First-principles data

Ni-Au-In compound Ni4AuIn [C2/m], at a pressure of 2.5 GPa by GGA-PBEsol => N(E) within ~0.2 eV of E_F 1.201 states/eV per atom
manganese copper carbide (Mn2CuC) [R-3m] by GGA-PBEsol => N(E) within ~0.2 eV of E_F 0.711 states/eV per atom, average band velocity magnitude at E_F 2.972 10⁵ m/s, spin polarization ratio near the Fermi energy -6.98 %, maximum atom-resolved spin moment 2.137 Bohr magnetons
cesium rubidium rhodium oxide (Cs2RbRhO6) [Fm-3m] by r²SCAN => N(E) within ~0.2 eV of E_F 1.245 states/eV per atom
silver nickel vanadium sulfide (AgNi2VS4) [P-42m], (001) in-plane biaxial strain of +1% by GGA-PBEsol (remark: doubtful: the average over energy may be far from the value at the Fermi level itself, and can even change the other way) => N(E) within ~0.2 eV of E_F 0.800 states/eV per atom
La-Zn-Ga compound LaZnGa3 [I-4m2], under +5.4% shear between [100] and [001] by DFT-LDA => N(E) within ~0.2 eV of E_F 0.270 states/eV per atom
tin germanide (SnGe3) [R3m], at a pressure of 0.5 GPa by r²SCAN => N(E) within ~0.2 eV of E_F 0.033 states/eV per atom
WV2S4Se2 [P-6m2] by mBEEF => N(E) within ~0.2 eV of E_F 0.147 states/eV per atom, spin polarization ratio near the Fermi energy 12.54 %, maximum atom-resolved spin moment 1.179 Bohr magnetons
strontium aluminum germanide (Sr3Al2Ge2) [Immm], (100) in-plane biaxial strain of -2.25% by DFT-LDA => N(E) within ~0.2 eV of E_F 0.298 states/eV per atom
tungsten molybdenum chromium carbide (W2Mo2CrC5) [Amm2], (001) in-plane biaxial strain of -4.5% by GGA-PBEsol => N(E) within ~0.2 eV of E_F 0.197 states/eV per atom, energy difference ΔE with respect to the unstrained lattice 117.3 meV/atom, half-trace of the in-plane stress tensor (compression negative) -45.22 GPa
V-Mo-Ni compound V2MoNi [P4/mmm] by WC => N(E) within ~0.2 eV of E_F 1.291 states/eV per atom, average band velocity magnitude at E_F 2.374 10⁵ m/s
Ti2SbBi [R-3m] by rSCAN => N(E) within ~0.2 eV of E_F 0.884 states/eV per atom, average band velocity magnitude at E_F 2.361 10⁵ m/s
CoPdGe2Si2 [R-3m] by GGA-PBEsol => N(E) within ~0.2 eV of E_F 0.253 states/eV per atom
TaRhCo2 [P4/mmm], -1% biaxial strain in the (100) plane by DFT-LDA => N(E) within ~0.2 eV of E_F 0.880 states/eV per atom, average band velocity magnitude at E_F 3.056 10⁵ m/s
α-Hg [R-3m] by GGA-PBEsol => N(E) within ~0.2 eV of E_F 0.323 states/eV per atom, elastic tensor component C11 58.56 GPa, elastic tensor component C12 38.46 GPa, elastic tensor component C13 38.84 GPa, elastic tensor component C33 31.16 GPa; vs experiment: C11 36 GPa (rhombohedral, single crystal, 83 K, adiabatic), C12 28.9 GPa (rhombohedral, single crystal, 83 K, adiabatic), C13 30.3 GPa (rhombohedral, single crystal, 83 K), C33 50.5 GPa (rhombohedral, single crystal, 83 K)
Mg-Sc-In compound MgScIn6 [P4/mmm] by HSE => N(E) within ~0.2 eV of E_F 0.463 states/eV per atom
Hf-Nb compound Hf3Nb [Cmcm] by MS-B86bl (remark: doubtful) => N(E) within ~0.2 eV of E_F 0.990 states/eV per atom